Crystal; Case; Method; Remark; r(Ti-H) [Å]; Length of the shortest titanium–silicon bond [Å]; Longest Ti-Si bond distance [Å]; r(Ti_surf–Si_ads) [Å]
clean (001) face of TiSi2 in the C54 structure; "surface Ti atom (bonded to H and 8 Si, and to Si of the adsorbate; level with the adsorbate-free surface's top heavy atom) beside reacted SiH2I2 (split into SiH2 (on Si and Ti) and 2 × I (on Ti)), θ = 0.64 nm⁻²"; r2SCAN+rVV10; "the thin slab distorts; the surface is metastable, as it has a lower form; other products may be lower"; 1.94; 2.57; 2.88; 2.66